Computed values

[DFT-PBEsol] WGeSi (space group I4mm, no. 107): density of states within about 0.4 eV of the Fermi level = 0.209 states/eV per atom
[DFT (r2SCAN)] Nb2TaHfC4 (space group Cmmm, no. 65), oxygen on the carbon site (next to 2 Hf, 2 Nb and 2 Ta), 25% O: density of states within about 0.4 eV of the Fermi level = 0.269 states/eV per atom
[WC] gold (space group Im-3m, no. 229): density of states within about 0.4 eV of the Fermi level = 0.287 states/eV per atom
[DFT-PBE] TiMo2WSe8 (space group P-6m2, no. 187), neutral molybdenum-site vacancy, 36-atom cell: density of states within about 0.4 eV of the Fermi level = 0.428 states/eV per atom
[r2SCAN+D3(BJ)] Al3Li5Ca4 (space group P2/m, no. 10): density of states within about 0.4 eV of the Fermi level = 0.520 states/eV per atom
[DFT-PBEsol] CuCdAsBr, neutral Cu vacancy in a sheet, 36-atom cell: density of states within about 0.4 eV of the Fermi level = 0.244 states/eV per atom
[DFT (r2SCAN)] IrTe2 (space group C2/m): density of states within about 0.4 eV of the Fermi level = 0.233 states/eV per atom
[rev-vdW-DF2] ZrSeTe (space group P-6m2), As substituting for Te, 25% As (remark: doubtful: the average over energy may be far from the value at the Fermi level itself, and can even change the other way): density of states within about 0.4 eV of the Fermi level = 0.519 states/eV per atom
[PBEsol+SOC] ordered NbWS2Te1.5Se0.5, freestanding sheet (remark: doubtful): density of states within about 0.4 eV of the Fermi level = 0.522 states/eV per atom
[DFT-PBEsol] O'3-sodium nickelate (space group C2/m, no. 12), neutral hydrogen interstitial, 36-atom cell: density of states within about 0.4 eV of the Fermi level = 0.358 states/eV per atom, spin polarisation near the Fermi level = 56.98 %, net spin moment of the cell = 8 μB, largest spin moment on one atom = 0.758 μB
[DFT-PBEsol] VZrP (space group Pnma, no. 62), neutral antisite vanadium on the phosphorus sublattice, 24-atom cell: density of states within about 0.4 eV of the Fermi level = 0.637 states/eV per atom
[DFT-PBEsol] NiCo2Fe (space group I-4m2, no. 119), neutral cobalt-site vacancy (site 1 of 2), 32-atom cell: density of states within about 0.4 eV of the Fermi level = 0.984 states/eV per atom, spin polarisation near the Fermi level = -53.37 %, net spin moment of the cell = 50.12 μB, largest spin moment on one atom = 2.664 μB
[DFT (r2SCAN)] elemental tin (space group P6_3/mmc, no. 194), substitutional phosphorus (site 1 of 2), 12.5% P (remark: doubtful): density of states within about 0.4 eV of the Fermi level = 0.191 states/eV per atom
[DFT-PBE] Pd3P (space group Pnma): density of states within about 0.4 eV of the Fermi level = 0.381 states/eV per atom
[DFT-PBE] MoTiN2 (space group P-6m2, no. 187), neutral antisite molybdenum on the titanium sublattice, 36-atom cell: density of states within about 0.4 eV of the Fermi level = 0.306 states/eV per atom
[LDA (VWN)] SnSiGe2 (space group P63mc), Nb substituting for Sn, under +0.8% of biaxial strain in the (0001) plane (on the ordered crystal's own axes), 25% Nb: density of states within about 0.4 eV of the Fermi level = 0.277 states/eV per atom
[r2SCAN+rVV10] Mo3NbS8 (space group Pmm2, no. 25): density of states within about 0.4 eV of the Fermi level = 0.224 states/eV per atom
[DFT-PBE] BiLa4Sb (space group I4mm, no. 107), silicon on the antimony site, 1 in 5: density of states within about 0.4 eV of the Fermi level = 1.216 states/eV per atom
[LAK] SnVO4 (space group Cmmm, no. 65): density of states within about 0.4 eV of the Fermi level = 0.046 states/eV per atom, spin polarisation near the Fermi level = 100 %, largest spin moment on one atom = 1.019 μB
[rSCAN] rocksalt titanium monocarbide (space group Fm-3m, no. 225), nitrogen on the carbon site, 1 in 16: density of states within about 0.4 eV of the Fermi level = 0.151 states/eV per atom
[DFT (r2SCAN)] ordered Zr0.25Ti0.75N (space group Pm-3m, no. 221), neutral antisite zirconium on the titanium sublattice, 32-atom cell: density of states within about 0.4 eV of the Fermi level = 0.397 states/eV per atom
[DFT-PBE] Heusler AlMn2V, indium on the aluminum site, 1 in 8 (remark: doubtful): density of states within about 0.4 eV of the Fermi level = 0.687 states/eV per atom, spin polarisation near the Fermi level = -78.95 %, net spin moment of the cell = 15.95 μB, largest spin moment on one atom = 1.424 μB
[rev-vdW-DF2] VFeN2Cl2 (space group P-6m2, no. 187), sulfur on the nitrogen site, 12.5% S: density of states within about 0.4 eV of the Fermi level = 0.321 states/eV per atom, spin polarisation near the Fermi level = -27.50 %, net spin moment of the cell = 16.3 μB, largest spin moment on one atom = 3.391 μB
[DFT-PBE] VMo3Co4Si4 (space group P-43m) (remark: doubtful): density of states within about 0.4 eV of the Fermi level = 0.915 states/eV per atom, spin polarisation near the Fermi level = 32.59 %